Simulation summary

[PBE] HfN on nitride planes Al·Al·Al·Al·Al·Al·Al·Al·Al·Al·Al·Al·Al·Al on GaN at −2% strain, In in channel plane 4 (remark: planes in order from the GaN): areal carrier density = 39.6 10¹²/cm², smallest buckling of any nitride plane = 0.60 angstrom, electron gas depth = 7.94 angstrom
[GGA-PBE] Li₂Zn (#139): total magnetic moment per atom = 0.0 μ_B/atom
[HSE] CsInTi₂O₆ (#2): calculated E_gap = 4.8 eV
[r²SCAN] Si: the Si(001) surface with 4 O and 1 H added, structure b82c1b: E_rel (start = 0) = -7.63 eV
[r²SCAN] MgAl2O4 (R-3m): density ρ = 3.26 g/cm^3, cohesive energy of the solid = 5.98 eV per atom; vs lab value: MgAl2O4 (Fd-3m): cohesive energy = 6.101 eV per atom; MgAl2O4 (spinel, Fd-3m): density = 3.55 g/cm³ (given as specific gravity)
[r2SCAN+rVV10, averaged at 300 K] CaSnO3 (R-3): mean hole effective mass mh* = 3.46 mₑ
[r²SCAN] GdCoGa₂ (#65): density ρ = 8.10 g/cm^3, energy relative to the most stable decomposition products = 50 meV per atom, cohesive energy of the solid = 4.11 eV per atom, DOS at the Fermi level = 0.56 per eV per atom
[HSE06+D3] FrSbO₃ (#227): volume = 16 Å3/atom
[r2SCAN+U] LiNiF₄ (#12): volume = 10 Å3/atom
[r²SCAN] Na₂CdCl₄ (#55): STH binding energy = 0.83 eV, depth of the hole polaron level = 2.71 eV, activation energy for hole hopping = 0.17 eV
[r²SCAN] CaCl2-type platinic oxide: density ρ = 11.72 g/cm^3, energy relative to the most stable decomposition products = -172 meV per atom, cohesive energy of the solid = 4.38 eV per atom; vs lab value: PtO2 (phase not stated): density = 10200 kg/m³ (298 K)
[r²SCAN] Ba₂PtAg (#225): volume = 30 Å3/atom